CsCl-type cesium hydride (Pm-3m, cubic), (110) face, 10.9 Å slab by PBEsol → electron affinity (EA) 0.73 eV
diindium pentatelluride (Cmc21, orthorhombic), 2D form, 1-layer by PBE+D3(BJ) → theoretical Eg^dir 1.317 eV